trigonal Li2SnF6 [P-31m, #162] by optB86b-vdW → volume 10.9 Å3/atom
rhombohedral Li3Ag3Sb2O8 [R3, #146] by WC (remark: doubtful: it includes the strain energy of another functional's geometry) → alloy formation enthalpy from the P-43n parent compounds Ag3SbO4 and Li3SbO4 24.75 meV atom⁻¹
hexagonal YTiB4 [P6/mmm, #191] by DFT (PBEsol) → volume 9.9 Å3/atom
monoclinic Ga2Te2Se [Cm, #8] by DFT (r2SCAN) (remark: doubtful: it includes the strain energy of another functional's geometry) → formation energy per atom -0.40 eV atom⁻¹
orthorhombic BeHgZnS3 [Imm2, #44], (100) biaxial strain, ε = -1.5% by DFT (r2SCAN) → lowest q = 0 optical phonon frequency ν_opt (minus sign if imaginary) 32.60 1/cm, mean electronic dielectric constant ε_∞ 6.243, static refractive index n(0) averaged over directions 2.498
rhombohedral BaPt [R-3m, #166] by DFT (PBEsol) (remark: doubtful) → mean density of states in a window of roughly ±0.2 eV centred on E_F 0.854 states/eV per atom, avg. Fermi velocity v_F 2.415 10⁵ m/s, ħω_p (directional average) 2.071 eV, Drude plasma energy ħω_p along the c axis 2.652 eV
tetragonal CrAg8 [I4/mmm, #139] by SevenNet-l3i5 (machine-learned potential) → lowest q = 0 optical phonon frequency ν_opt (minus sign if imaginary) 84.09 1/cm
rhombohedral Al3B2NAs4 [R3m, #160], at the lattice parameters of Ga3B2NAs4 by DFT (PBEsol) (remark: without LO-TO splitting) → highest Γ-point phonon frequency 664 1/cm
cubic CaLi2 [Fd-3m, #227] by hybrid DFT (HSE06) → mean density of states in a window of roughly ±0.2 eV centred on E_F 0.653 states/eV per atom
tetragonal Ag4TiS4 [I-42m, #121] by PET-OMAD-S+D3(BJ) (machine-learned potential) → formation energy per atom -0.48 eV atom⁻¹
orthorhombic CsInSe [Cmcm, #63] by hybrid DFT (HSE06) → lowest q = 0 optical phonon frequency ν_opt (minus sign if imaginary) 36.59 1/cm
orthorhombic Cu2CdSnSe2Te2 [Fmm2, #42] by PBEsol+D3(BJ) → calculated band-gap energy 0.00 eV